Simulation summary

When Li3AgAuH5 (space group Imm2) is calculated with r²SCAN+SOC (remark: doubtful: it includes the strain energy of another functional's geometry), the formation energy is -0.13 eV per atom. We ran DFT-PBEsol on Zn4S2SeTe (space group P3m1) (+1.5% uniaxial strain along [0001]) and found that its mean transverse strain is -0.367 %. We ran PET-OMat-S (machine-learned potential) on ordered CdS0.5Te0.5 (space group P3m1) and found that its lowest optical phonon at the zone centre (negative if imaginary) is 33.64 cm⁻¹. When TiTaC2 (space group R3m) (-2% biaxial strain in the (0001) plane) is calculated with PET-MAD-S 1.6 (machine-learned potential), the volume is 13.2 Å³ per atom. When wurtzite AlN (space group P6_3mc) is calculated with DFT-PBEsol, the mean electron effective mass is 0.29 electron masses. We ran PBE+D3 on LiAgAsCl (space group Pmmn) (remark: doubtful: the k-mesh, or the interpolation on it, may be too coarse) and found that its density of states within about 0.2 eV of the Fermi level is 0.220 states/eV per atom. We ran r²SCAN+D3(BJ) on trigonal Se (-2.25% axial strain in the [11-20] direction) (remark: doubtful) and found that its hole mass (harmonic mean over directions) is 0.375 m_e. Experiment gives unstrained Se (trigonal, P3121) a hole mass of 1.4 m_e (density-of-states). We ran rVV10 on MnBr2 (space group C2/m) and found that its volume is 26.8 Å³ per atom. When Cu3HgC (space group Pm-3m) (under biaxial strain of +2.4% in the (001) plane, other dimensions fixed) is calculated with MACE-MPA-0 (machine-learned potential), the lowest optical phonon at the zone centre (negative if imaginary) is 75.16 cm⁻¹. We ran vdW-DF-cx on A15 V3Au and found that its density of states within about 0.2 eV of the Fermi level is 1.772 states/eV per atom. We ran DFT-PBE on Sc7YN8 (space group Cmmm) (remark: doubtful: it includes the strain energy of another functional's geometry) and found that its formation energy is -1.92 eV per atom. When TaRuO4 (space group P2_1/c) is calculated with DFT (LDA) (remark: doubtful), the volume is 9.8 Å³ per atom. When CSi7 (space group P-4m2) is calculated with SevenNet-0 (machine-learned potential), the bulk modulus is 99 GPa. When cubic SrTiO3 is calculated with HSE03, the calculated band gap is 3.10 eV. Experiment gives SrTiO3 (Pm-3m) a band gap of 3.2 eV (298 K). When In (space group Pm-3m) is calculated with SCAN, the density of states within about 0.2 eV of the Fermi level is 0.503 states/eV per atom and the mean Fermi velocity is 14.33 10⁵ m/s. We ran DFT-PBE on MgSnTe2 (space group P4/mmm) and found that its elastic constant C44 is 17.48 GPa, its Poisson's ratio (Hill average) is 0.251, its longitudinal speed of sound in a polycrystal is 3.742 km/s, its transverse speed of sound in a polycrystal is 2.159 km/s and its elastic Debye temperature is 229.6 K.